Q: What does RPBE on r2SCAN geometries give for Li impurity in nickel silicide NiSi2 [Fm-3m, #225] (chemical potentials bounded by the elemental phases or spontaneous vacancy formation, competing compounds not considered) (remark: the same calculation in r2SCAN missed its lab check; may not be converged with the cell's size; this route is in doubt)?
A: The activation energy for Si-vacancy-mediated diffusion at equilibrium under Ni-rich conditions, referenced to the most stable site is 1.61 eV and the activation energy for Si-vacancy-mediated diffusion at equilibrium under Si-rich conditions, referenced to the most stable site is 2.08 eV.

Task: estimate the optB86b-vdW on r2SCAN geometries result for Ni impurity in ruthenium silicide RuSi [Pm-3m, #221] (chemical potentials bounded by the elemental phases or spontaneous vacancy formation, competing compounds not considered) (remark: the same calculation in r2SCAN missed its lab check; may not be converged with the cell's size; this route is in doubt).
Answer: activation energy for Si-vacancy-mediated diffusion at equilibrium under Ru-rich conditions, referenced to the most stable site 2.81 eV and activation energy for Si-vacancy-mediated diffusion at equilibrium under Si-rich conditions, referenced to the most stable site 4.09 eV